Relaxed structures from a DFT study of these cases:
- N on Si's site with added H near the interface of HfO2 on Si(001)
- N on Si's site near the interface of HfO2 on Si(001)

They can include metastable forms and reference structures, such as a clean host or a free molecule. Learned potentials proposed many of the starting structures, and made any amorphous part.

A periodic cell (H5Hf39NO90Si103, charge +1, net moment 1 μB), relaxed in r2SCAN:
238
Lattice="10.8885 0 0 0 10.8885 0 -0.3885 -0.5417 31.6355" pbc="T T T"
O 1.377 9.31 0.169
O 1.253 4.104 0.287
Si 7.683 8.342 0.387
Si 0.206 10.437 0.414
Si 5.404 10.675 0.431
Si 2.464 3.025 0.545
Si 7.511 3.139 0.734
Si 5.898 4.937 0.738
Si 0.035 5.14 0.657
Si 2.429 8.16 0.673
Si 1.297 1.254 1.704
Si 9.378 9.426 1.709
Si 6.596 1.293 1.829
Si 9.374 3.974 1.926
Si 4.031 4.07 1.926
Si 6.778 6.747 1.93
Si 3.98 9.422 1.859
Si 1.181 6.705 1.982
Si 8.062 10.826 3.108
Si 10.791 2.566 3.161
Si 5.323 8.066 3.237
Si 10.675 8.105 3.235
Si 2.598 10.784 3.184
Si 5.277 2.61 3.261
Si 2.634 5.401 3.276
Si 8.175 5.431 3.317
Si 9.415 1.255 4.531
Si 6.723 4.011 4.52
Si 6.715 9.461 4.515
Si 3.936 1.222 4.566
Si 1.25 3.985 4.554
Si 3.948 6.752 4.646
Si 1.207 9.419 4.601
Si 9.492 6.758 4.739
Si 5.339 -0.097 5.902
Si 10.744 -0.066 5.944
Si 2.591 2.587 5.874
Si 8.063 2.643 5.889
Si 5.374 5.356 5.877
Si 8.017 8.126 5.959
Si 0.01 5.366 6.065
Si 2.551 8.028 6.06
Si 4.099 3.854 7.121
Si 6.713 1.26 7.251
Si 1.19 1.354 7.282
Si 9.373 4.045 7.255
Si 6.613 6.771 7.282
Si 3.917 9.498 7.262
Si 9.372 9.483 7.308
Si 1.305 6.659 7.667
H 3.273 4.678 8.018
Si 2.549 -0.016 8.618
Si 5.365 2.6 8.61
Si -0.071 2.838 8.64
Si 8.007 5.43 8.611
Si 5.12 8.032 8.634
Si 8.02 -0.054 8.676
Si 10.693 8.145 8.707
N 2.097 5.873 9.128
Si 6.607 4.101 9.935
Si 1.266 4.436 9.922
Si 3.54 6.694 9.917
Si 3.87 1.373 9.966
Si 9.386 1.443 9.979
Si 9.292 6.8 10.033
Si 6.51 9.468 9.986
Si 1.167 9.563 9.997
Si 5.131 5.415 11.249
Si 10.715 0.065 11.335
Si 2.531 2.846 11.273
Si 7.983 2.794 11.324
Si 5.184 -0.002 11.36
Si 10.668 5.484 11.427
Si 7.871 8.132 11.359
Si 2.49 8.206 11.384
Si 6.553 1.456 12.592
Si 9.307 9.541 12.56
Si 1.163 1.451 12.703
Si 3.904 4.069 12.716
Si 1.184 6.83 12.747
Si 6.493 6.759 12.713
Si 9.316 4.101 12.774
Si 3.84 9.536 12.769
Si 7.95 0.083 13.814
Si 10.626 8.211 13.968
Si 2.492 0.058 14.136
Si 5.247 2.726 14.117
Si 2.606 5.455 14.097
Si 5.158 8.12 14.128
Si -0.168 2.78 14.152
Si 7.903 5.42 14.15
Si 6.626 9.627 15.126
Si 9.207 1.369 15.292
Si 9.389 6.806 15.374
Si 1.076 9.497 15.398
Si 3.923 1.347 15.527
Si 1.262 4.136 15.502
Si 6.552 4.067 15.586
Si 3.874 6.769 15.638
Si 8.056 8.387 16.44
Si 10.283 -0.241 16.56
Si 1.93 7.686 16.638
Si 5.506 0.019 16.743
Si 0.276 5.916 16.706
Si 7.643 2.339 16.78
Si 2.867 2.996 16.882
Si 5.102 5.242 17.106
O 9.135 9.522 17.178
O 6.595 1.147 17.289
O 6.918 7.69 17.316
O 3.985 4.055 17.535
O 4.958 9.929 17.943
O 10.554 0.447 18.024
H 8.331 2.875 17.98
H 2.117 8.114 18.042
O -0.054 5.453 18.212
O 2.309 2.323 18.252
O 5.701 5.778 18.529
Hf 5.949 8.014 19.064
Hf 9.21 10.243 19.32
O 7.709 8.982 19.398
Hf 0.98 1.413 19.472
O 1.649 10.307 19.536
O 3.882 7.902 19.573
Hf 3.652 10.016 19.707
O 10.559 2.855 19.779
O 8.557 6.155 19.845
O 8.063 0.91 19.877
O 4.318 1.074 19.93
O 5.968 3.026 20.029
Hf 10.099 4.871 19.974
Hf 3.939 3.179 20.244
O 10.102 8.752 20.306
O 2.473 4.567 20.489
Hf 6.821 4.96 20.462
O 5.479 9.727 20.602
O 8.498 3.787 20.671
O 10.468 0.39 20.786
Hf 6.231 0.896 20.781
O 6.504 7.134 20.756
O 2.078 1.984 21.068
O 4.807 5.066 21.066
Hf 3.321 6.624 21.145
Hf 8.376 7.859 21.181
Hf 9.194 2.018 21.393
O 0.336 5.288 21.544
Hf 0.843 9.587 21.483
O 1.51 7.655 21.583
O 2.936 10.079 21.631
O 7.619 9.899 21.881
O 7.294 1.944 22.188
O 4.05 2.877 22.257
Hf 1.646 3.821 22.295
O 4.406 7.682 22.329
O 9.132 6.359 22.418
O 6.897 4.946 22.504
O 5.232 0.459 22.644
O -0.237 2.833 22.564
Hf 3.186 0.864 22.762
Hf 5.694 9.116 22.763
O 3.029 5.443 22.939
O 10.179 8.747 22.854
Hf 0.155 6.775 23.009
Hf 5.014 4.538 23.24
O 1.072 -0.233 23.263
O 7.414 7.972 23.252
O 9.212 0.779 23.402
O 2.029 2.268 23.682
Hf 8.615 9.763 23.728
Hf 7.839 6.014 24.029
Hf 0.201 1.486 24.099
Hf 6.787 1.496 24.108
O 0.86 5.047 24.064
O 5.985 3.254 24.417
O 1.635 7.737 24.353
O 6.673 10.362 24.436
O 3.303 -0.248 24.503
O 5.731 6.002 24.521
O 9.934 6.661 24.845
O 4.972 8.593 24.76
Hf 2.618 6.001 24.96
O 3.667 4.248 25.096
O 8.55 4.422 25.222
Hf 1.662 9.579 25.283
O 5.134 1.339 25.601
O 0.26 2.864 25.552
O 8.87 9.619 25.713
O 0.726 0.402 25.8
O 8.003 1.518 25.772
Hf 10.52 4.805 25.777
O 7.656 7.047 25.851
Hf 4.795 10.276 25.905
Hf 5.68 7.26 26.113
Hf 4.395 3.003 26.412
O 3.668 6.826 26.503
O 1.415 5.661 26.554
Hf 9.415 7.771 26.584
O 0.355 8.711 26.746
O 3.067 9.483 26.794
Hf 7.809 3.29 26.862
O 5.951 4.192 26.908
O 6.239 9.2 27.057
Hf 8.023 -0.133 27.324
Hf 0.493 1.824 27.373
O 2.524 2.696 27.354
O 9.787 3.379 27.369
O 9.9 5.991 27.52
O 9.834 0.493 27.882
O 4.505 0.321 27.951
O 7.108 1.699 28.028
Hf 2.344 6.656 28.134
O 6.133 6.73 28.124
O 8.902 8.896 28.229
O 1.45 0.212 28.558
O 3.69 5.284 28.709
Hf -0.054 9.717 28.699
O 4.751 2.952 28.78
O 7.841 4.321 28.757
Hf 3.141 9.918 28.815
Hf 5.872 4.888 28.898
Hf 10.102 4.619 29.03
O 1.661 8.452 29.008
O 0.546 2.965 29.107
O 6.953 -0.445 29.201
Hf 2.523 3.607 29.172
O 1.211 5.355 29.19
Hf 6.399 8.472 29.192
Hf 5.646 1.161 29.287
O 4.415 8.449 29.264
O 7.527 7.325 30.495
O 10.243 10.21 30.541
O 4.466 -0.047 30.67
O 2.817 2.384 30.738
O 5.414 4.857 30.828
H 7.346 2.279 30.891
O 9.812 5.083 30.938
H 2.661 6.925 31.146
O 6.137 8.985 31.589

A periodic cell (H5Hf39NO90Si103, charge +1, net moment 1 μB), relaxed in r2SCAN:
238
Lattice="10.8885 0 0 0 10.8885 0 -0.3885 -0.5417 31.6355" pbc="T T T"
O 6.595 9.649 0.046
O 1.449 9.429 0.156
O 1.25 4.187 0.302
Si 7.725 8.441 0.406
Si 0.238 10.51 0.405
Si 5.513 10.822 0.524
Si 2.456 3.1 0.56
Si 5.926 5.009 0.738
Si 0.034 5.23 0.654
Si 2.51 8.307 0.706
Si 7.55 3.226 0.779
Si 1.292 1.349 1.708
Si 9.424 9.508 1.724
Si 6.665 1.411 1.944
Si 4.056 4.141 1.917
Si 1.231 6.805 1.938
Si 6.804 6.837 1.918
Si 4.026 9.607 1.918
Si 9.382 4.081 1.979
Si 8.13 0.023 3.153
Si 2.626 0.094 3.235
Si 10.793 2.639 3.175
Si 5.383 8.193 3.218
Si 10.732 8.183 3.214
Si 5.292 2.73 3.317
Si 2.665 5.489 3.25
Si 8.151 5.526 3.361
Si 1.27 4.062 4.523
Si 1.231 9.559 4.547
Si 6.757 9.568 4.543
Si 9.438 1.34 4.59
Si 6.695 4.114 4.613
Si 4.005 6.868 4.579
Si 3.941 1.436 4.695
Si 9.527 6.849 4.716
Si 5.366 0.031 5.912
Si 8.067 2.729 5.932
Si 5.343 5.517 5.949
Si 2.64 8.212 5.911
Si 8.093 8.218 5.947
Si 10.782 -0.005 5.957
Si 2.57 2.837 6.04
Si 0.028 5.412 6.005
Si 1.229 1.376 7.312
Si 6.659 1.405 7.307
Si 9.436 4.084 7.285
Si 6.732 6.852 7.277
Si 9.455 9.504 7.338
Si 3.988 9.572 7.255
Si 3.894 4.339 7.377
Si 1.498 6.739 7.361
N 2.876 5.723 8.386
Si 2.596 -0.004 8.621
Si 8.057 5.445 8.614
Si 5.301 8.161 8.586
Si 7.995 -0.042 8.672
Si 10.69 2.656 8.654
Si 5.24 2.798 8.674
Si -0.046 8.07 8.677
H 2.256 5.115 8.981
Si 3.882 6.714 9.767
Si 3.906 1.345 10.008
Si 9.344 1.316 10.031
Si 6.698 4.094 9.974
Si 9.396 6.754 10.023
Si 1.243 9.521 9.985
Si 6.607 9.479 10.025
Si 0.986 3.827 10.26
Si -0.135 -0.031 11.34
Si 5.226 5.374 11.262
Si 2.554 8.06 11.255
Si 7.952 8.073 11.347
Si 5.229 -0.045 11.367
Si 8.011 2.731 11.35
Si 2.545 2.606 11.456
Si 10.674 5.395 11.464
Si 6.575 1.408 12.628
Si 9.348 9.474 12.586
Si 3.929 4.024 12.709
Si 1.247 6.748 12.71
Si 6.562 6.709 12.736
Si 3.878 9.415 12.72
Si 1.172 1.262 12.827
Si 9.324 4.024 12.826
Si 7.979 0.024 13.807
Si 10.686 8.124 13.945
Si 5.258 2.678 14.12
Si 2.637 5.393 14.085
Si 5.202 8.058 14.117
Si 2.533 -0.114 14.172
Si -0.143 2.693 14.175
Si 7.925 5.346 14.182
Si 6.663 9.567 15.135
Si 9.222 1.295 15.308
Si 9.431 6.74 15.372
Si 1.104 9.378 15.438
Si 3.943 1.265 15.528
Si 1.296 4.065 15.495
Si 6.564 3.999 15.609
Si 3.901 6.7 15.63
Si 8.089 8.314 16.422
Si 10.307 10.57 16.554
Si 5.529 -0.042 16.733
Si 0.296 5.827 16.689
Si 1.951 7.571 16.657
Si 7.66 2.268 16.788
Si 2.883 2.922 16.866
Si 5.108 5.173 17.099
O 9.159 9.452 17.183
O 6.614 1.078 17.31
O 6.954 7.621 17.314
O 3.997 3.981 17.545
O 4.969 9.868 17.939
O 10.559 0.399 18.012
H 8.355 2.811 17.979
H 2.13 7.982 18.067
O 2.303 2.271 18.241
O -0.068 5.374 18.192
O 5.693 5.734 18.521
Hf 5.942 7.98 19.024
Hf 9.199 10.209 19.297
O 7.684 8.965 19.389
Hf 0.966 1.375 19.454
O 1.638 10.267 19.527
O 3.874 7.869 19.56
Hf 3.643 9.981 19.691
O 10.545 2.817 19.772
O 8.545 6.133 19.832
O 8.057 0.879 19.863
O 4.305 1.041 19.914
O 5.949 2.999 20.009
Hf 10.079 4.838 19.953
Hf 3.922 3.15 20.21
O 10.082 8.72 20.291
Hf 6.799 4.936 20.434
O 2.452 4.536 20.468
O 8.475 3.759 20.644
O 5.456 9.7 20.602
O 6.484 7.111 20.733
O 10.456 0.355 20.774
Hf 6.221 0.865 20.758
O 4.785 5.039 21.045
O 2.065 1.953 21.052
Hf 3.304 6.595 21.121
Hf 8.352 7.83 21.158
Hf 9.179 1.99 21.367
O 0.314 5.263 21.524
Hf 0.827 9.558 21.465
O 1.49 7.627 21.566
O 2.918 10.058 21.622
O 7.584 9.892 21.873
O 7.277 1.927 22.159
O 4.034 2.855 22.236
Hf 1.625 3.794 22.268
O 4.384 7.652 22.312
O 9.105 6.338 22.404
O -0.256 2.809 22.545
O 6.873 4.939 22.48
O 5.218 0.446 22.628
Hf 3.176 0.855 22.732
Hf 5.663 9.093 22.738
O 10.149 8.725 22.837
O 3.007 5.412 22.919
Hf 0.127 6.749 22.987
Hf 4.996 4.513 23.218
O 7.385 7.958 23.237
O 1.039 -0.275 23.262
O 9.187 0.761 23.384
O 2.006 2.242 23.663
Hf 8.59 9.745 23.702
O 0.83 5.026 24.041
Hf 7.8 6.004 24.008
Hf 0.178 1.465 24.079
Hf 6.768 1.489 24.075
O 1.61 7.708 24.332
O 6.007 3.257 24.39
O 6.635 10.354 24.439
O 3.279 -0.262 24.478
O 5.689 5.99 24.503
O 4.942 8.572 24.739
O 9.901 6.65 24.826
Hf 2.593 5.967 24.93
O 3.642 4.212 25.08
O 8.517 4.415 25.188
Hf 1.626 9.566 25.227
O 0.218 2.846 25.53
O 5.1 1.35 25.565
O 7.979 1.516 25.745
O 8.839 9.607 25.689
O 0.708 0.391 25.787
Hf 10.477 4.787 25.75
O 7.614 7.024 25.85
Hf 4.795 10.276 25.853
Hf 5.637 7.246 26.1
Hf 4.344 2.982 26.422
O 1.377 5.613 26.52
O 3.624 6.795 26.49
Hf 9.382 7.763 26.557
O 0.326 8.7 26.715
O 3.055 9.44 26.738
Hf 7.753 3.301 26.824
O 5.892 4.207 26.886
O 6.204 9.199 27.036
Hf 7.99 -0.112 27.281
O 2.469 2.69 27.348
O 9.735 3.372 27.343
Hf 0.448 1.82 27.352
O 9.873 5.983 27.5
O 4.457 0.339 27.919
O 9.801 0.48 27.862
O 7.083 1.726 27.992
Hf 2.25 6.615 28.088
O 6.048 6.762 28.14
O 8.873 8.886 28.209
O 1.41 0.202 28.535
O 7.793 4.35 28.723
O 3.622 5.295 28.722
Hf -0.104 9.708 28.684
Hf 3.08 9.892 28.69
O 4.7 2.968 28.761
Hf 5.811 4.902 28.876
Hf 10.028 4.607 29.014
O 1.63 8.421 28.96
O 6.95 -0.413 29.149
O 0.482 2.953 29.096
Hf 2.457 3.606 29.166
O 1.142 5.339 29.18
Hf 6.405 8.514 29.177
Hf 5.609 1.173 29.255
O 4.449 8.627 29.382
O 7.538 7.424 30.511
O 10.236 10.229 30.532
O 2.77 2.421 30.741
O 4.646 0.188 30.811
O 5.429 4.891 30.819
O 9.775 5.098 30.929
H 7.4 2.317 30.956
H 2.804 7.094 31.201

A periodic cell (H5Hf39NO90Si103, charge +2), relaxed in r2SCAN:
238
Lattice="10.8885 0 0 0 10.8885 0 -0.3885 -0.5417 31.6355" pbc="T T T"
O 6.601 9.664 0.077
O 1.448 9.434 0.163
O 1.24 4.187 0.316
Si 7.72 8.449 0.41
Si 0.233 10.512 0.402
Si 5.515 10.836 0.531
Si 2.45 3.103 0.56
Si 5.924 5.011 0.737
Si 0.025 5.234 0.651
Si 2.509 8.311 0.704
Si 7.547 3.229 0.781
Si 1.285 1.352 1.706
Si 9.421 9.512 1.726
Si 4.052 4.145 1.917
Si 1.226 6.81 1.934
Si 6.797 6.842 1.92
Si 4.023 9.614 1.917
Si 6.661 1.421 1.954
Si 9.374 4.087 1.98
Si 8.126 0.027 3.152
Si 2.619 0.097 3.232
Si 10.785 2.642 3.17
Si 2.657 5.493 3.246
Si 5.375 8.197 3.218
Si 10.727 8.187 3.211
Si 5.283 2.736 3.32
Si 8.142 5.53 3.361
Si 1.261 4.065 4.516
Si 1.226 9.563 4.544
Si 6.751 9.573 4.539
Si 9.431 1.345 4.585
Si 6.683 4.122 4.614
Si 3.994 6.871 4.577
Si 3.932 1.437 4.693
Si 9.519 6.854 4.712
Si 5.361 0.033 5.91
Si 10.772 -0.001 5.949
Si 8.055 2.731 5.924
Si 2.628 8.213 5.91
Si 8.084 8.222 5.941
Si 2.559 2.84 6.033
Si 0.02 5.415 5.997
Si 5.329 5.521 5.951
Si 3.981 9.573 7.248
Si 1.232 1.364 7.303
Si 6.652 1.411 7.302
Si 9.415 4.099 7.272
Si 6.722 6.858 7.27
Si 9.449 9.507 7.329
Si 3.884 4.333 7.378
Si 1.479 6.742 7.361
N 2.853 5.712 8.416
Si 2.587 -0.009 8.621
Si 10.677 2.661 8.62
Si 8.04 5.45 8.607
Si 5.293 8.165 8.58
Si 7.995 -0.035 8.658
Si 5.232 2.799 8.674
Si -0.057 8.08 8.675
H 2.238 5.118 8.998
Si 3.878 6.723 9.771
Si 3.896 1.343 9.997
Si 6.685 4.101 9.969
Si 9.374 6.768 10.005
Si 1.234 9.522 9.986
Si 6.601 9.491 10.022
Si 9.334 1.315 10.053
Si 0.838 3.698 10.376
Si 10.748 -0.035 11.349
Si 7.999 2.741 11.345
Si 5.222 5.382 11.263
Si 2.555 8.07 11.259
Si 7.941 8.083 11.345
Si 5.225 -0.034 11.364
Si 2.548 2.603 11.465
Si 10.674 5.442 11.455
Si 6.575 1.409 12.627
Si 9.343 9.468 12.593
Si 3.926 4.038 12.713
Si 6.566 6.712 12.734
Si 1.263 6.756 12.724
Si 3.888 9.418 12.717
Si 1.154 1.245 12.849
Si 9.335 4.008 12.813
Si 7.979 0.031 13.812
Si 10.687 8.125 13.952
Si 5.26 2.681 14.115
Si 2.64 5.395 14.099
Si 5.211 8.062 14.118
Si 2.544 -0.116 14.175
Si -0.142 2.695 14.186
Si 7.94 5.36 14.175
Si 6.665 9.573 15.137
Si 9.22 1.298 15.315
Si 9.435 6.744 15.38
Si 1.106 9.378 15.439
Si 3.947 1.271 15.523
Si 1.293 4.069 15.499
Si 6.574 4.003 15.591
Si 3.909 6.712 15.628
Si 8.084 8.318 16.431
Si 10.309 10.572 16.56
Si 5.526 -0.037 16.738
Si 0.301 5.832 16.701
Si 1.957 7.578 16.663
Si 7.658 2.277 16.796
Si 2.883 2.922 16.864
Si 5.116 5.186 17.094
O 9.164 9.45 17.176
O 6.611 1.087 17.302
O 6.943 7.622 17.307
O 4.002 3.991 17.494
O 4.962 9.871 17.929
O 10.563 0.4 18.01
H 8.347 2.829 17.985
H 2.146 7.997 18.068
O 2.311 2.268 18.234
O -0.06 5.374 18.197
O 5.693 5.731 18.516
Hf 5.944 7.977 19.039
Hf 9.207 10.207 19.304
O 7.693 8.96 19.381
Hf 0.976 1.376 19.463
O 1.641 10.265 19.521
O 3.877 7.862 19.556
Hf 3.643 9.977 19.697
O 10.55 2.814 19.767
O 8.548 6.125 19.826
O 8.063 0.877 19.858
O 4.317 1.032 19.915
O 5.96 2.995 20.002
Hf 10.082 4.833 19.963
Hf 3.939 3.14 20.241
O 10.089 8.714 20.289
Hf 6.808 4.926 20.446
O 2.463 4.525 20.472
O 5.464 9.683 20.591
O 8.485 3.753 20.657
O 6.492 7.103 20.735
O 10.463 0.352 20.772
Hf 6.231 0.844 20.763
O 2.077 1.947 21.056
O 4.795 5.03 21.053
Hf 3.307 6.585 21.126
Hf 8.362 7.826 21.16
Hf 9.182 1.982 21.376
O 0.323 5.26 21.525
Hf 0.831 9.551 21.467
O 1.496 7.621 21.566
O 2.922 10.05 21.621
O 7.589 9.89 21.866
O 7.277 1.917 22.16
O 4.055 2.838 22.252
Hf 1.626 3.791 22.276
O 4.389 7.645 22.31
O 9.11 6.331 22.399
O -0.25 2.804 22.544
O 6.881 4.929 22.486
O 5.221 0.424 22.627
Hf 3.179 0.841 22.743
Hf 5.668 9.082 22.742
O 10.152 8.72 22.832
O 3.013 5.404 22.922
Hf 0.131 6.746 22.989
Hf 5.005 4.507 23.23
O 7.394 7.956 23.234
O 1.046 -0.28 23.261
O 9.196 0.756 23.376
O 2.01 2.237 23.665
Hf 8.594 9.742 23.702
O 0.833 5.02 24.04
Hf 7.807 6.001 24.009
Hf 0.183 1.459 24.082
Hf 6.767 1.485 24.078
O 1.611 7.701 24.332
O 6.022 3.258 24.407
O 6.644 10.349 24.442
O 3.278 -0.274 24.482
O 5.694 5.988 24.502
O 4.947 8.568 24.736
O 9.903 6.646 24.824
Hf 2.596 5.96 24.932
O 3.647 4.206 25.08
O 8.521 4.412 25.186
Hf 1.626 9.557 25.231
O 0.221 2.841 25.531
O 5.095 1.344 25.554
O 7.986 1.512 25.74
Hf 10.48 4.78 25.75
O 8.85 9.603 25.687
O 0.708 0.383 25.788
O 7.616 7.021 25.85
Hf 4.798 10.27 25.853
Hf 5.638 7.24 26.1
Hf 4.345 2.975 26.423
O 1.378 5.605 26.52
O 3.625 6.79 26.49
Hf 9.383 7.757 26.557
O 0.331 8.69 26.723
O 3.059 9.428 26.737
Hf 7.749 3.301 26.816
O 5.888 4.207 26.888
O 6.207 9.195 27.034
Hf 7.994 -0.113 27.275
O 2.469 2.687 27.347
O 9.732 3.366 27.341
Hf 0.449 1.816 27.352
O 9.874 5.976 27.498
O 4.455 0.338 27.914
O 9.803 0.475 27.864
O 7.078 1.724 27.979
Hf 2.244 6.61 28.087
O 6.046 6.76 28.14
O 8.872 8.879 28.209
O 1.41 0.196 28.536
O 7.79 4.346 28.722
O 3.619 5.296 28.725
Hf -0.104 9.702 28.682
Hf 3.08 9.887 28.684
O 4.698 2.967 28.764
Hf 5.81 4.9 28.874
Hf 10.024 4.601 29.01
O 1.635 8.416 28.967
O 6.955 -0.411 29.146
O 0.481 2.95 29.096
Hf 5.61 1.17 29.248
Hf 2.457 3.606 29.163
O 1.139 5.336 29.182
Hf 6.412 8.516 29.165
O 4.462 8.646 29.396
O 7.532 7.432 30.518
O 10.229 10.225 30.532
O 2.766 2.427 30.747
O 4.659 0.209 30.824
O 5.425 4.891 30.821
O 9.766 5.096 30.929
H 7.405 2.312 30.964
H 2.805 7.095 31.203

A periodic cell (H5Hf39NO90Si103), relaxed in r2SCAN:
238
Lattice="10.8885 0 0 0 10.8885 0 -0.3885 -0.5417 31.6355" pbc="T T T"
O 6.575 9.632 0.011
O 1.44 9.427 0.156
O 1.259 4.198 0.283
Si 7.72 8.435 0.402
Si 0.233 10.514 0.411
Si 5.486 10.801 0.501
Si 2.458 3.105 0.561
Si 5.919 5.013 0.74
Si 0.037 5.23 0.655
Si 2.497 8.302 0.712
Si 7.537 3.223 0.773
Si 1.29 1.355 1.707
Si 9.414 9.51 1.723
Si 6.643 1.4 1.923
Si 4.052 4.146 1.923
Si 1.223 6.803 1.949
Si 6.803 6.836 1.919
Si 4.017 9.599 1.919
Si 9.383 4.074 1.968
Si 8.117 0.025 3.149
Si 2.624 0.1 3.234
Si 10.79 2.639 3.18
Si 5.382 8.192 3.22
Si 10.724 8.186 3.221
Si 5.289 2.726 3.316
Si 2.66 5.489 3.261
Si 8.157 5.522 3.354
Si 1.265 4.062 4.534
Si 1.229 9.569 4.547
Si 6.754 9.568 4.548
Si 9.43 1.338 4.592
Si 6.703 4.112 4.608
Si 4.006 6.87 4.584
Si 3.934 1.44 4.701
Si 9.527 6.841 4.722
Si 5.363 0.035 5.917
Si 8.071 2.733 5.943
Si 5.351 5.511 5.943
Si 2.636 8.221 5.906
Si 10.781 0.001 5.965
Si 0.03 5.415 6.021
Si 8.092 8.215 5.95
Si 2.569 2.84 6.054
Si 1.21 1.392 7.332
Si 6.654 1.408 7.314
Si 9.453 4.068 7.307
Si 6.732 6.848 7.28
Si 9.456 9.498 7.345
Si 3.986 9.574 7.258
Si 3.893 4.36 7.374
Si 1.522 6.742 7.358
N 2.913 5.764 8.324
Si 2.593 0.002 8.622
Si 8.063 5.441 8.616
Si 5.301 8.161 8.592
Si 7.993 -0.043 8.677
Si 10.716 2.681 8.723
Si 5.226 2.804 8.674
Si -0.039 8.057 8.675
H 2.275 5.13 8.959
Si 3.873 6.706 9.747
Si 9.345 1.317 10.02
Si 3.89 1.356 10.022
Si 6.695 4.09 9.974
Si 9.411 6.736 10.035
Si 1.24 9.518 9.984
Si 6.607 9.476 10.022
Si 1.141 3.975 10.129
Si 2.546 8.042 11.247
Si 10.747 -0.034 11.338
Si 8.009 2.722 11.35
Si 5.208 5.365 11.253
Si 7.952 8.061 11.341
Si 5.221 -0.05 11.362
Si 2.489 2.622 11.431
Si 10.695 5.336 11.438
Si 6.568 1.401 12.625
Si 9.345 9.464 12.582
Si 3.911 3.999 12.692
Si 1.226 6.729 12.694
Si 6.552 6.696 12.726
Si 3.867 9.402 12.712
Si 1.179 1.26 12.818
Si 9.327 4.027 12.817
Si 7.976 0.016 13.803
Si 10.684 8.114 13.94
Si 5.247 2.672 14.117
Si 2.633 5.383 14.071
Si 5.197 8.048 14.111
Si 2.524 -0.124 14.167
Si -0.147 2.683 14.166
Si 7.919 5.334 14.173
Si 6.66 9.557 15.131
Si 9.22 1.287 15.304
Si 9.427 6.729 15.364
Si 1.103 9.367 15.436
Si 3.937 1.253 15.53
Si 1.294 4.055 15.49
Si 6.559 3.99 15.605
Si 3.896 6.687 15.623
Si 8.093 8.308 16.414
Si 10.308 10.564 16.549
Si 5.529 -0.049 16.73
Si 0.293 5.817 16.681
Si 1.948 7.559 16.654
Si 7.656 2.26 16.781
Si 2.885 2.919 16.867
Si 5.11 5.166 17.095
O 9.157 9.448 17.189
O 6.611 1.07 17.317
O 6.965 7.617 17.321
O 3.999 3.975 17.563
O 4.977 9.86 17.95
O 10.562 0.393 18.013
H 8.348 2.805 17.975
H 2.125 7.964 18.067
O -0.072 5.371 18.192
O 2.316 2.28 18.262
O 5.697 5.73 18.522
Hf 5.943 7.979 19.011
Hf 9.197 10.207 19.293
Hf 0.964 1.372 19.447
O 7.68 8.968 19.396
O 1.642 10.268 19.533
O 3.877 7.871 19.566
Hf 3.647 9.981 19.691
O 10.546 2.817 19.776
O 8.548 6.137 19.839
O 8.057 0.878 19.867
O 4.301 1.044 19.917
Hf 10.082 4.839 19.949
O 5.943 2.997 20.016
Hf 3.911 3.151 20.187
O 10.079 8.723 20.297
Hf 6.796 4.94 20.425
O 2.449 4.541 20.468
O 8.472 3.76 20.636
O 5.454 9.71 20.614
O 6.482 7.112 20.728
O 10.456 0.356 20.775
Hf 6.219 0.876 20.757
O 4.783 5.043 21.039
O 2.059 1.954 21.053
Hf 3.308 6.601 21.122
Hf 8.346 7.831 21.157
Hf 9.182 1.994 21.363
O 0.312 5.265 21.527
Hf 0.828 9.564 21.467
O 1.491 7.631 21.569
O 2.921 10.06 21.626
O 7.584 9.895 21.88
O 7.282 1.931 22.161
O 4.023 2.867 22.226
Hf 1.629 3.796 22.266
O 4.388 7.654 22.317
O 9.107 6.344 22.411
O -0.255 2.811 22.548
O 6.872 4.946 22.476
O 5.22 0.461 22.632
Hf 3.177 0.863 22.728
Hf 5.663 9.102 22.739
O 10.155 8.729 22.845
O 3.008 5.417 22.921
Hf 0.13 6.753 22.988
Hf 4.995 4.517 23.209
O 7.382 7.959 23.237
O 1.043 -0.267 23.264
O 9.189 0.762 23.389
O 2.008 2.247 23.666
Hf 8.592 9.746 23.703
O 0.835 5.032 24.045
Hf 7.801 6.006 24.008
Hf 0.181 1.469 24.081
Hf 6.772 1.491 24.075
O 1.617 7.716 24.335
O 5.999 3.256 24.379
O 6.637 10.357 24.438
O 3.285 -0.255 24.481
O 5.692 5.99 24.506
O 4.942 8.578 24.746
O 9.908 6.654 24.831
Hf 2.598 5.974 24.932
O 3.644 4.218 25.084
O 8.521 4.418 25.194
Hf 1.636 9.572 25.236
O 0.223 2.852 25.532
O 5.107 1.354 25.576
O 7.981 1.519 25.75
O 8.841 9.613 25.692
O 0.713 0.396 25.79
Hf 10.484 4.795 25.755
O 7.621 7.032 25.845
Hf 4.794 10.281 25.863
Hf 5.645 7.252 26.1
Hf 4.35 2.989 26.424
O 1.384 5.627 26.526
O 3.632 6.805 26.491
Hf 9.389 7.77 26.559
O 0.332 8.704 26.716
Hf 7.763 3.301 26.831
O 3.056 9.459 26.753
O 5.904 4.204 26.886
O 6.212 9.205 27.04
Hf 7.994 -0.114 27.288
O 9.744 3.378 27.346
Hf 0.456 1.825 27.355
O 2.476 2.696 27.353
O 9.875 5.99 27.503
O 4.469 0.341 27.926
O 9.807 0.487 27.863
O 7.09 1.724 28.001
Hf 2.268 6.63 28.095
O 6.069 6.759 28.135
O 8.881 8.893 28.211
O 1.417 0.211 28.539
O 7.801 4.348 28.728
O 3.634 5.298 28.717
Hf -0.094 9.716 28.69
Hf 3.096 9.907 28.722
O 4.71 2.969 28.763
Hf 5.822 4.904 28.88
Hf 10.04 4.616 29.019
O 1.635 8.435 28.966
O 0.491 2.962 29.097
O 6.95 -0.415 29.157
Hf 2.465 3.614 29.172
O 1.154 5.351 29.178
Hf 6.402 8.51 29.186
Hf 5.617 1.177 29.265
O 4.437 8.582 29.348
O 7.542 7.416 30.506
O 10.24 10.235 30.532
O 2.781 2.426 30.742
O 4.596 0.133 30.766
O 5.429 4.895 30.816
H 7.364 2.317 30.941
O 9.783 5.108 30.927
H 2.787 7.09 31.201
